| compound | space group | theory | result |
|---|---|---|---|
| Cr$_{4}$Ge$_{5}$Hf$_{2}$ | #72 | r²SCAN | mean Bader basin volume (Hf) 14.5 Å³; mean Bader basin volume (Cr) 11.9 Å³; mean Bader basin volume (Ge) 19.3 Å³ |
| Ge$_{7}$P$_{12}$Sr | #148 | r²SCAN | mean Bader basin volume (Sr) 22.5 Å³; mean Bader basin volume (Ge) 16.5 Å³; mean Bader basin volume (P) 24.3 Å³ |
| Ge$_{2}$MgNi$_{2}$Y | #164 | r²SCAN | mean Bader basin volume (Y) 15.8 Å³; mean Bader basin volume (Mg) 5.2 Å³; mean Bader basin volume (Ni) 16.6 Å³; mean Bader basin volume (Ge) 21.8 Å³ |
| RbSnH3 | Pnma | r²SCAN | mean Bader basin volume (Rb) 29.8 Å³; mean Bader basin volume (Sn) 34.0 Å³; mean Bader basin volume (H) 13.7 Å³ |
| Ga$_{3}$SiY$_{4}$ | #25 | r²SCAN | mean Bader basin volume (Y) 17.7 Å³; mean Bader basin volume (Ga) 28.7 Å³; mean Bader basin volume (Si) 29.7 Å³ |
| Br$_{2}$ISbYb$_{3}$ | #123 | r²SCAN+rVV10 | mean Bader basin volume (Yb) 17.9 Å³; mean Bader basin volume (Sb) 45.3 Å³; mean Bader basin volume (I) 46.0 Å³; mean Bader basin volume (Br) 38.8 Å³ |
| C$_{3}$Sc$_{2}$Ti$_{2}$ | #12 | r²SCAN | mean Bader basin volume (Sc) 11.2 Å³; mean Bader basin volume (Ti) 9.7 Å³; mean Bader basin volume (C) 15.2 Å³ |
| CsCeTa2O7 | P4/mmm | r²SCAN+U | mean Bader basin volume (Cs) 34.4 Å³; mean Bader basin volume (Ce) 16.8 Å³; mean Bader basin volume (Ta) 9.4 Å³; mean Bader basin volume (O) 14.6 Å³ |
| Ba2NiTaO6 | Fm-3m | r²SCAN+U | mean Bader basin volume (Ba) 20.6 Å³; mean Bader basin volume (Ni) 8.2 Å³; mean Bader basin volume (Ta) 8.9 Å³; mean Bader basin volume (O) 12.2 Å³ |
| Ru$_{9}$VW$_{2}$ | #123 | r²SCAN | mean Bader basin volume (V) 9.2 Å³; mean Bader basin volume (W) 13.1 Å³; mean Bader basin volume (Ru) 14.6 Å³ |
| In$_{3}$Se$_{2}$ | #43 | r²SCAN+rVV10 | mean Bader basin volume (In) 23.5 Å³; mean Bader basin volume (Se) 28.4 Å³ |
| Pd3PtIn2Te6 | P-3m1 | r²SCAN+rVV10 | mean Bader basin volume (Pd) 19.7 Å³; mean Bader basin volume (Pt) 21.1 Å³; mean Bader basin volume (In) 23.1 Å³; mean Bader basin volume (Te) 28.4 Å³ |
| C13H9N3O4Se | P-1 | r²SCAN+rVV10 | mean Bader basin volume (C) 9.6 Å³; mean Bader basin volume (H) 5.4 Å³; mean Bader basin volume (O) 17.2 Å³; mean Bader basin volume (N) 12.7 Å³; mean Bader basin volume (Se) 23.1 Å³ |
| GaHfW | #59 | r²SCAN | mean Bader basin volume (Hf) 15.8 Å³; mean Bader basin volume (W) 17.9 Å³; mean Bader basin volume (Ga) 18.6 Å³ |
| Bi$_{2}$ScTiZr$_{2}$ | #107 | r²SCAN | mean Bader basin volume (Sc) 13.8 Å³; mean Bader basin volume (Zr) 19.6 Å³; mean Bader basin volume (Ti) 15.9 Å³; mean Bader basin volume (Bi) 36.9 Å³ |
| Al$_{3}$Cu$_{5}$ | #65 | r²SCAN | mean Bader basin volume (Cu) 15.5 Å³; mean Bader basin volume (Al) 7.4 Å³ |
| Ag$_{5}$Ga$_{2}$In$_{2}$ | #12 | r²SCAN | mean Bader basin volume (Ag) 19.2 Å³; mean Bader basin volume (In) 21.3 Å³; mean Bader basin volume (Ga) 16.9 Å³ |
| CdHg$_{4}$Sc$_{3}$ | #166 | r²SCAN | mean Bader basin volume (Sc) 12.1 Å³; mean Bader basin volume (Hg) 28.3 Å³; mean Bader basin volume (Cd) 20.5 Å³ |
| YZn4Si2 | Cmmm | r²SCAN | mean Bader basin volume (Y) 15.8 Å³; mean Bader basin volume (Zn) 14.7 Å³; mean Bader basin volume (Si) 20.2 Å³ |
| Ge$_{2}$NiPt | #11 | r²SCAN | mean Bader basin volume (Ni) 12.0 Å³; mean Bader basin volume (Pt) 19.1 Å³; mean Bader basin volume (Ge) 14.3 Å³ |
| In$_{4}$LaScY$_{2}$ | #166 | r²SCAN | mean Bader basin volume (La) 25.0 Å³; mean Bader basin volume (Y) 18.6 Å³; mean Bader basin volume (Sc) 15.0 Å³; mean Bader basin volume (In) 34.1 Å³ |
| W2O5 | P2/m | r²SCAN+U | mean Bader basin volume (W) 10.2 Å³; mean Bader basin volume (O) 14.2 Å³ |
| ordered BeGeAs$_{0.5}$P$_{1.5}$ | #5 | r²SCAN | mean Bader basin volume (Be) 2.4 Å³; mean Bader basin volume (Ge) 16.7 Å³; mean Bader basin volume (As) 27.4 Å³; mean Bader basin volume (P) 26.2 Å³ |
| F$_{6}$HgSb | #132 | r²SCAN | mean Bader basin volume (Hg) 26.8 Å³; mean Bader basin volume (Sb) 8.3 Å³; mean Bader basin volume (F) 15.7 Å³ |
| C$_{16}$H$_{15}$N$_{3}$O$_{5}$ | #2 | r²SCAN+rVV10 | mean Bader basin volume (C) 9.1 Å³; mean Bader basin volume (H) 5.8 Å³; mean Bader basin volume (O) 16.0 Å³; mean Bader basin volume (N) 15.4 Å³ |
| ordered WSe$_{0.5}$S$_{1.5}$ | #187 | r²SCAN+rVV10 | mean Bader basin volume (W) 13.1 Å³; mean Bader basin volume (Se) 22.8 Å³; mean Bader basin volume (S) 21.2 Å³ |
| La$_{2}$Mg$_{2}$Y$_{3}$ | #65 | r²SCAN | mean Bader basin volume (La) 35.5 Å³; mean Bader basin volume (Y) 28.8 Å³; mean Bader basin volume (Mg) 30.5 Å³ |
| PtSc$_{2}$Si | #38 | r²SCAN | mean Bader basin volume (Sc) 11.1 Å³; mean Bader basin volume (Pt) 28.3 Å³; mean Bader basin volume (Si) 23.8 Å³ |
| 3R-CuLaO$_{2}$ | - | r²SCAN | mean Bader basin volume (La) 19.6 Å³; mean Bader basin volume (Cu) 22.4 Å³; mean Bader basin volume (O) 15.2 Å³ |
| AuCu$_{3}$Zr$_{4}$ | #25 | r²SCAN | mean Bader basin volume (Zr) 16.3 Å³; mean Bader basin volume (Cu) 18.6 Å³; mean Bader basin volume (Au) 24.6 Å³ |
| C$_{18}$H$_{10}$Cr$_{2}$O$_{6}$ | #14 | r²SCAN+rVV10 | mean Bader basin volume (Cr) 9.0 Å³; mean Bader basin volume (H) 5.6 Å³; mean Bader basin volume (C) 10.4 Å³; mean Bader basin volume (O) 19.5 Å³ |
| Mo$_{3}$TiVW | #11 | r²SCAN | mean Bader basin volume (Ti) 9.9 Å³; mean Bader basin volume (V) 11.3 Å³; mean Bader basin volume (W) 18.6 Å³; mean Bader basin volume (Mo) 17.2 Å³ |